First-principles data

## hexagonal CuPo (P63mc, hexagonal)
r²SCAN+rVV10 results
heat of formation: 0.21 eV/atom

## orthorhombic Co2Ti4Ge3 (Amm2, orthorhombic)
r²SCAN results
heat of formation: -0.56 eV/atom

## ScTaB3 (Cmcm), no spin
r²SCAN results
heat of formation: -0.89 eV/atom

## monoclinic SnTiF8 (P21, monoclinic)
r²SCAN+U+rVV10 results
heat of formation: -3.07 eV/atom

## tetragonal IrInBa3O3 (P4/nmm, tetragonal)
r²SCAN results
heat of formation: -1.98 eV/atom

## tetragonal AgSmS2 (I41md, tetragonal)
r²SCAN results
heat of formation: -1.52 eV/atom

## SrNb2O4 (Pbcm)
HSE results
heat of formation: -2.75 eV/atom

## orthorhombic PbNi2Pr2 (Cmmm, orthorhombic)
r²SCAN results
heat of formation: -0.44 eV/atom

## hexagonal MoP (P-6m2, hexagonal)
r²SCAN results
heat of formation: -0.71 eV/atom

## tetragonal Sc39SrO5N35 (P4/m, tetragonal)
r²SCAN results
heat of formation: -2.32 eV/atom

## monoclinic IrCaO3 (P21/m, monoclinic)
r²SCAN results
heat of formation: -1.85 eV/atom

## trigonal InPd8B (P-31m, trigonal)
r²SCAN results
heat of formation: -0.35 eV/atom

## monoclinic Re3WON7H4 (Pm, monoclinic)
r²SCAN results
heat of formation: -0.47 eV/atom

## Ca2Rh2Al (Immm)
r²SCAN results
heat of formation: -0.67 eV/atom

## TiTaRu2IrGeSi (Cc)
r²SCAN results
heat of formation: -0.70 eV/atom

## rhombohedral Ga2MgSe4 (R-3m, rhombohedral)
HSE06+D3 results
heat of formation: -0.92 eV/atom

## tetragonal Hf2Ge2TeSe (P4mm, tetragonal)
r²SCAN+rVV10 results
heat of formation: -0.91 eV/atom

## monoclinic SnCdAg2Se2S2 (C2, monoclinic)
r²SCAN+rVV10 results
heat of formation: -0.41 eV/atom

## V6Rh27Cd17Zn12Ge (Fmm2)
r²SCAN results
heat of formation: -0.36 eV/atom

## orthorhombic Zr3GeO (Cmcm, orthorhombic)
r²SCAN results
heat of formation: -1.62 eV/atom

## hexagonal Sr10O26P6 (P-6, hexagonal)
r²SCAN results
heat of formation: -3.08 eV/atom

## monoclinic Ga3CoO6 (P21/m, monoclinic)
r²SCAN results
heat of formation: -1.87 eV/atom

## rhombohedral IrAsSe (R-3, rhombohedral)
r²SCAN+rVV10 results
heat of formation: -0.57 eV/atom

## monoclinic Y3SiTe2 (C2/m, monoclinic)
r²SCAN results
heat of formation: -1.44 eV/atom

## CsHfSbTe (R3m)
r²SCAN+rVV10 results
heat of formation: -0.86 eV/atom

## orthorhombic TiThN2 (Cmcm, orthorhombic)
r²SCAN results
heat of formation: -1.62 eV/atom

## InGaTe2 (Pnma)
r²SCAN+rVV10 results
heat of formation: -0.41 eV/atom

## Y3Ge5Br (Cmcm)
r²SCAN+rVV10 results
heat of formation: -0.88 eV/atom

## rhombohedral BS
rev-vdW-DF2 results
heat of formation: -0.46 eV/atom

## orthorhombic Ir2W (Pnma, orthorhombic)
r²SCAN results
heat of formation: -0.37 eV/atom

## monoclinic FeMgO2 (P21/c, monoclinic)
r²SCAN+U results
heat of formation: -2.23 eV/atom

## triclinic Ta7La7LiIO32 (P1, triclinic)
r²SCANh results
heat of formation: -3.19 eV/atom